Computed values

With PBEsol, we obtain for the band of the antisymmetric Si-O stretch of OH bonded to Si (mixed with the bend of OH bonded to Si; one mode per cell) at the reacting site before the step O-H* + (O)2Hf(C5H5)(NMe2)* → (O)3Hf(C5H5)* + HNMe2 (earlier: HfCp(NMe2)3 binds at O-H and loses NMe2 as HNMe2, then the grafted group loses NMe2 as HNMe2 to another O-H) on amorphous SiO2 with 4.1 OH per nm² (1.5 nm² cell) (remark: not checked against measurements; one small patch, and a learned potential made the glass) a surface-normal component of the infrared intensity per cell of 7.7 km/mol.
Calculations on the band of the N-H stretch of hydrogen-bonded NH2 bonded to Hf and Si (one mode per cell) at the reacting site before the step N-HfCl(NH2)2* + NH3 → N-Hf(NH2)3* + HCl (earlier: HfCl4 binds at N-H and loses Cl as HCl, then NH3 replaces the grafted group's Cl with NH2, releasing HCl (twice)) on β-Si3N4(0001) with 6.0 NH2 and 6.0 NH per nm² (1.5 nm² cell) with r²SCAN+rVV10 (remark: not checked against measurements) yield a surface-normal component of the infrared intensity per cell of 13 km/mol.